Formula  Space group  System  Method  Remark  Result
CsSe$_3$  P$\bar{1}$  uniaxially strained by +2.4% along [001]  LDA  -  conduction-band effective mass 0.95 m_0
K$_4$CdAsP  R3m  at the lattice parameters of K$_4$ZnAsP  HSE06@PBE  -  calculated min. direct gap 1.580 eV
MgReS$_4$  Cmmm  -  PET-OMat-S (machine-learned potential)  -  lowest optical-branch frequency at the BZ center (negative for an imaginary mode) -80.78 1/cm
Mn$_2$Fe$_2$Al$_7$  C2/m  -  PBEsol+DMFT  -  largest long-lived d-shell local moment in the paramagnetic state 1.785 μB; largest instantaneous d-electron local moment 2.508 μB
VNbWRu$_3$  P4mm  -  PET-MAD-S 1.6 (machine-learned potential)  -  lowest optical-branch frequency at the BZ center (negative for an imaginary mode) 57.96 1/cm
CoAu$_2$Pd  P4/mmm  -  EAM (force field)  -  C44 68.50 GPa; polycrystalline Poisson's ratio ν (Hill average) 0.386; longitudinal sound speed in the polycrystalline material 3.946 km s⁻¹; transverse elastic wave velocity in the polycrystal 1.700 km s⁻¹; Debye temperature (elastic) 232.4 K
In$_2$Al$_5$P$_6$As  R3m  -  r2SCAN  -  hole conductivity effective mass (directional harmonic mean) 0.427 m_0
W$_2$Co$_3$Ag$_3$  Amm2  -  MS2  -  mean density of states in a window of roughly ±0.2 eV centred on E$_F$ 0.981 states/eV per atom
PdNiPtSi$_2$  Pmc2$_1$  (100) biaxial strain, ε$_∥$ = +2.4%, ε$_⊥$ = 0  rev-vdW-DF2  -  mean density of states in a window of roughly ±0.2 eV centred on E$_F$ 0.180 states/eV per atom
Pb$_2$Cd$_2$SnSe$_5$  P$\bar{1}$  at a pressure of 3 GPa  SG4  doubtful: the gap is so narrow that the bands may be inverted  conduction-band effective mass 0.30 m_0
Fe$_7$InN$_2$  P4/mmm  -  SOGGA  doubtful  mean density of states in a window of roughly ±0.2 eV centred on E$_F$ 0.960 states/eV per atom
Ti3Co5Al2  P4/mmm  +1.2% biaxial strain in the (001) plane  PBEsol  -  lattice constant a 2.943 angstrom; lattice parameter c 14.20 angstrom; crystallographic density D$_x$ 6.647 g/cm³; mean distance to the closest neighbouring atom 2.511 angstrom; shortest Ti–neighbor distance in the first coordination shell 2.501 angstrom; largest Ti–ligand distance in the first coordination shell 2.977 angstrom